Ba3 Ir1 N3 (#176)
functional: r2SCAN meta-GGA
states at the Fermi level per eV per atom of its element (Ba 5d): 0.24
states at the Fermi level per eV per atom of its element (Ir 5d): 0.49
states at the Fermi level per eV per atom of its element (N 2p): 0.22

Sc6RuSn2 (P-62m)
functional: r2SCAN meta-GGA
states at the Fermi level per eV per atom of its element (Sc 3d): 0.51
states at the Fermi level per eV per atom of its element (Ru 4d): 0.15
states at the Fermi level per eV per atom of its element (Sn 5s): 0.009
states at the Fermi level per eV per atom of its element (Sn 5p): 0.20

Ga3 Hf1 Pt4 Y2 (#115)
functional: r2SCAN meta-GGA
states at the Fermi level per eV per atom of its element (Y 4d): 0.97
states at the Fermi level per eV per atom of its element (Hf 5d): 0.99
states at the Fermi level per eV per atom of its element (Pt 5d): 0.24
states at the Fermi level per eV per atom of its element (Ga 4s): 0.045
states at the Fermi level per eV per atom of its element (Ga 4p): 0.47

Al9 Ca2 Ni3 (#15)
functional: r2SCAN meta-GGA
states at the Fermi level per eV per atom of its element (Ca 3d): 0.28
states at the Fermi level per eV per atom of its element (Ni 3d): 0.14
states at the Fermi level per eV per atom of its element (Al 3p): 0.14

Ca1 In1 Ir1 (#62)
functional: r2SCAN meta-GGA
states at the Fermi level per eV per atom of its element (Ca 3d): 0.22
states at the Fermi level per eV per atom of its element (Ir 5d): 0.46
states at the Fermi level per eV per atom of its element (In 5s): 0.063
states at the Fermi level per eV per atom of its element (In 5p): 0.44

Ag2 Al1 Te3 (#9)
functional: r2SCAN+rVV10
states at the Fermi level per eV per atom of its element (Ag 4d): 0.27
states at the Fermi level per eV per atom of its element (Al 3p): 0.051
states at the Fermi level per eV per atom of its element (Te 5s): 0.007
states at the Fermi level per eV per atom of its element (Te 5p): 0.83

La2Pd6GeB (R-3m)
functional: r2SCAN meta-GGA
states at the Fermi level per eV per atom of its element (La 5d): 0.78
states at the Fermi level per eV per atom of its element (La 4f): 0.088
states at the Fermi level per eV per atom of its element (Pd 4d): 0.39
states at the Fermi level per eV per atom of its element (Ge 4s): 0.020
states at the Fermi level per eV per atom of its element (Ge 4p): 1.38
states at the Fermi level per eV per atom of its element (B 2p): 0.41

Se4 Ti1 V1 (#12)
functional: r2SCAN+rVV10
states at the Fermi level per eV per atom of its element (Ti 3d): 0.20
states at the Fermi level per eV per atom of its element (V 3d): 0.61
states at the Fermi level per eV per atom of its element (Se 4p): 0.19

Ca2Ag3GaAl4 (P-4m2)
functional: r2SCAN meta-GGA
states at the Fermi level per eV per atom of its element (Ca 3d): 0.43
states at the Fermi level per eV per atom of its element (Ag 4d): 0.072
states at the Fermi level per eV per atom of its element (Ga 4s): 0.036
states at the Fermi level per eV per atom of its element (Ga 4p): 0.32
states at the Fermi level per eV per atom of its element (Al 3p): 0.54

Ag2ZnAl (Imm2)
functional: r2SCAN meta-GGA
states at the Fermi level per eV per atom of its element (Ag 4d): 0.031
states at the Fermi level per eV per atom of its element (Zn 3d): 0.005
states at the Fermi level per eV per atom of its element (Al 3p): 0.27

N2 Pd1 Rh1 Sr2 (#47)
functional: r2SCAN meta-GGA
states at the Fermi level per eV per atom of its element (Sr 4d): 0.15
states at the Fermi level per eV per atom of its element (Pd 4d): 0.49
states at the Fermi level per eV per atom of its element (Rh 4d): 0.48
states at the Fermi level per eV per atom of its element (N 2p): 0.39

Cu1 Pd1 Sn2 Sr1 (#119)
functional: r2SCAN meta-GGA
states at the Fermi level per eV per atom of its element (Sr 4d): 0.48
states at the Fermi level per eV per atom of its element (Pd 4d): 0.29
states at the Fermi level per eV per atom of its element (Cu 3d): 0.13
states at the Fermi level per eV per atom of its element (Sn 5s): 0.053
states at the Fermi level per eV per atom of its element (Sn 5p): 0.53

In11 Sr3 (#71)
functional: r2SCAN meta-GGA
states at the Fermi level per eV per atom of its element (Sr 4d): 0.35
states at the Fermi level per eV per atom of its element (In 5s): 0.092
states at the Fermi level per eV per atom of its element (In 5p): 0.28

Br1 F4 Pu2 (#166)
functional: r2SCAN+U
states at the Fermi level per eV per atom of its element (Pu 6d): 0.045
states at the Fermi level per eV per atom of its element (Pu 5f): 3.52
states at the Fermi level per eV per atom of its element (Br 4p): 0.028
states at the Fermi level per eV per atom of its element (F 2p): 0.024

Au1 Co2 Ti3 (#123)
functional: r2SCAN meta-GGA
states at the Fermi level per eV per atom of its element (Ti 3d): 1.03
states at the Fermi level per eV per atom of its element (Co 3d): 0.27
states at the Fermi level per eV per atom of its element (Au 5d): 0.12

Al1 B8 Ta1 Zr2 (#191)
functional: r2SCAN meta-GGA
states at the Fermi level per eV per atom of its element (Zr 4d): 0.50
states at the Fermi level per eV per atom of its element (Ta 5d): 0.46
states at the Fermi level per eV per atom of its element (Al 3p): 0.021
states at the Fermi level per eV per atom of its element (B 2p): 0.081

Ag3 Cd2 Sr1 (#191)
functional: r2SCAN meta-GGA
states at the Fermi level per eV per atom of its element (Sr 4d): 0.50
states at the Fermi level per eV per atom of its element (Ag 4d): 0.035
states at the Fermi level per eV per atom of its element (Cd 4d): 0.007

Ca1 Cu12 (#139)
functional: r2SCAN meta-GGA
states at the Fermi level per eV per atom of its element (Ca 3d): 0.28
states at the Fermi level per eV per atom of its element (Cu 3d): 0.089

LaCeNi2Ge4 (Amm2)
functional: r2SCAN meta-GGA
states at the Fermi level per eV per atom of its element (Ge 4p): 0.23

Ru7 Sb6 Ti4 (#229)
functional: r2SCAN meta-GGA
states at the Fermi level per eV per atom of its element (Ti 3d): 0.63
states at the Fermi level per eV per atom of its element (Ru 4d): 1.02
states at the Fermi level per eV per atom of its element (Sb 5s): 0.008
states at the Fermi level per eV per atom of its element (Sb 5p): 0.071

Al1 Ga9 Mg2 (#123)
functional: r2SCAN meta-GGA
states at the Fermi level per eV per atom of its element (Ga 4s): 0.11
states at the Fermi level per eV per atom of its element (Ga 4p): 0.27
states at the Fermi level per eV per atom of its element (Al 3p): 0.20

Ru2 Sn7 Sr3 (#65)
functional: r2SCAN meta-GGA
states at the Fermi level per eV per atom of its element (Sr 4d): 0.42
states at the Fermi level per eV per atom of its element (Ru 4d): 0.93
states at the Fermi level per eV per atom of its element (Sn 5s): 0.075
states at the Fermi level per eV per atom of its element (Sn 5p): 0.46

Ac1 Ni1 Zn2 (#63)
functional: r2SCAN meta-GGA
states at the Fermi level per eV per atom of its element (Ac 6d): 0.64
states at the Fermi level per eV per atom of its element (Ac 5f): 0.17
states at the Fermi level per eV per atom of its element (Ni 3d): 0.38
states at the Fermi level per eV per atom of its element (Zn 3d): 0.010

Fe1 Ni4 Y1 (#65)
functional: r2SCAN meta-GGA
states at the Fermi level per eV per atom of its element (Y 4d): 0.32
states at the Fermi level per eV per atom of its element (Fe 3d): 0.60
states at the Fermi level per eV per atom of its element (Ni 3d): 0.36

Li1 Nd1 Sn2 (#63)
functional: r2SCAN meta-GGA
states at the Fermi level per eV per atom of its element (Nd 5d): 0.47
states at the Fermi level per eV per atom of its element (Sn 5s): 0.043
states at the Fermi level per eV per atom of its element (Sn 5p): 0.21

Os1 Ta1 Te4 (#31)
functional: r2SCAN+rVV10
states at the Fermi level per eV per atom of its element (Os 5d): 0.61
states at the Fermi level per eV per atom of its element (Ta 5d): 0.33
states at the Fermi level per eV per atom of its element (Te 5s): 0.008
states at the Fermi level per eV per atom of its element (Te 5p): 0.27

Y5Ru19P12 (P-62m)
functional: r2SCAN meta-GGA
states at the Fermi level per eV per atom of its element (Y 4d): 0.36
states at the Fermi level per eV per atom of its element (Ru 4d): 0.56
states at the Fermi level per eV per atom of its element (P 3p): 0.12

Ni2AuIn (I-4m2)
functional: r2SCAN meta-GGA
states at the Fermi level per eV per atom of its element (Ni 3d): 0.69
states at the Fermi level per eV per atom of its element (Au 5d): 0.080
states at the Fermi level per eV per atom of its element (In 5s): 0.065
states at the Fermi level per eV per atom of its element (In 5p): 0.26

Ca3 Cu1 Pd2 (#62)
functional: r2SCAN meta-GGA
states at the Fermi level per eV per atom of its element (Ca 3d): 0.38
states at the Fermi level per eV per atom of its element (Pd 4d): 0.11
states at the Fermi level per eV per atom of its element (Cu 3d): 0.090

Mg2 Sc1 (#141)
functional: r2SCAN meta-GGA
states at the Fermi level per eV per atom of its element (Sc 3d): 1.61

Pu1 Sb1 Sn2 (#123)
functional: r2SCAN+rVV10
states at the Fermi level per eV per atom of its element (Pu 6d): 0.24
states at the Fermi level per eV per atom of its element (Pu 5f): 1.44
states at the Fermi level per eV per atom of its element (Sn 5s): 0.051
states at the Fermi level per eV per atom of its element (Sn 5p): 0.29
states at the Fermi level per eV per atom of its element (Sb 5s): 0.028
states at the Fermi level per eV per atom of its element (Sb 5p): 0.27

Ir1 Pd1 Sn1 Zn1 (#119)
functional: r2SCAN meta-GGA
states at the Fermi level per eV per atom of its element (Ir 5d): 0.41
states at the Fermi level per eV per atom of its element (Pd 4d): 0.22
states at the Fermi level per eV per atom of its element (Zn 3d): 0.008
states at the Fermi level per eV per atom of its element (Sn 5s): 0.054
states at the Fermi level per eV per atom of its element (Sn 5p): 0.30